Simulation summary

crystal & system & method & remark & result \\
\hline
amorphous HfO$_{2}$ surface bearing 6.7 OH groups per nm² & reaction [C7H5O2]* + HfCl4 → Cl* + [C7H5O2]HfCl3* at a full inhibitor layer of benzoic acid (bound by PhCOOH + OH* → C7H5O2* + H2O; 5.0 per nm²), less one molecule per cell,, 1.19 nm² periodic slab model & rev-vdW-DF2//r2SCAN+rVV10 & not checked against measurements; an unconfirmed saddle; one patch of a glass that a learned potential made & TS energy relative to separated reactants 0.24 eV; energy barrier with respect to the adsorbed state 0.65 eV \\
bare Ru(0001) surface & reaction CoCp2 → C10H9Co* + H* (by C-H scission; CoCp2 = bis(cyclopentadienyl)cobalt) at a full inhibitor layer of butanethiol (bound by BuSH → C4H9S* + ½ H2; 5.7 per nm²), less one molecule per cell,, 1.57 nm² periodic slab model & optB88-vdW//r2SCAN+rVV10 & not checked against measurements; the inhibitors move aside, over an unknown barrier & TS energy relative to separated reactants 0.36 eV; energy barrier with respect to the adsorbed state 1.03 eV; change in transition-state energy on inhibition, inhibited minus uninhibited, most favourable site on each surface 1.65 eV; energy change of reaction from isolated reactants to adsorbed products -0.41 eV \\
bare W(110) & reaction LaCp3 → C15H14La* + H* (by C-H scission; LaCp3 = tris(cyclopentadienyl)lanthanum) at a full inhibitor layer of (dimethylamino)trimethylsilane (bound by SiMe3(NMe2) → SiC5H14N* + ½ H2; 2.0 per nm²), less one molecule per cell,, 1.48 nm² cell & rev-vdW-DF2//r2SCAN+rVV10 & not checked against measurements; a higher saddle may lie on the way; an unconfirmed saddle & TS energy relative to separated reactants -1.73 eV; energy barrier with respect to the adsorbed state 0.53 eV; change in transition-state energy on inhibition, inhibited minus uninhibited, most favourable site on each surface 1.23 eV \\
bare TiN(100) surface & reaction Mo(CO)6 → Mo(CO)5* + CO* at a full inhibitor layer of methanethiol (bound by MeSH → CH3S* + ½ H2; 6.2 per nm²), 1.78 nm² periodic slab model & r2SCAN+rVV10 & not checked against measurements; from a constrained structure, not a true saddle & TS energy relative to separated reactants 2.73 eV; energy barrier with respect to the adsorbed state 3.15 eV; change in transition-state energy on inhibition, inhibited minus uninhibited, most favourable site on each surface 3.81 eV \\
bare Cu(111) surface & reaction [C6H6N]* + AlHMe2 → Me* + [C6H6N]AlHMe (AlHMe2 = hydridodimethylaluminium) at a full inhibitor layer of aniline (bound by aniline → C6H6N* + ½ H2; 5.4 per nm²), 1.48 nm² periodic slab model & r2SCAN+rVV10 & not checked against measurements; a lower path may exist; an inhibitor lifts off the surface, over an unknown barrier; includes a rearrangement of the surface; its electronic state is in doubt; the top may be a constrained point on the way into the layer & TS energy relative to separated reactants 2.99 eV \\
amorphous SiO$_{2}$ surface bearing 4.1 OH groups per nm² & reaction O-H* + Cu(hfac)2 → O-Cu(hfac)* + Hhfac (Cu(hfac)2 = bis(hexafluoroacetylacetonato)copper) at a full inhibitor layer of (dimethylamino)trimethylsilane (bound by SiMe3(NMe2) + H* → SiC3H9* + C2H7N; 2.8 per nm²), less one molecule per cell,, 1.45 nm² periodic slab model & HSE06-D3(BJ)//r2SCAN+rVV10 & not checked against measurements; an unconfirmed saddle; one patch of a glass that a learned potential made; the slab has a lower form & TS energy relative to separated reactants 0.48 eV; energy barrier with respect to the adsorbed state 1.37 eV; change in transition-state energy on inhibition, inhibited minus uninhibited, most favourable site on each surface 0.83 eV \\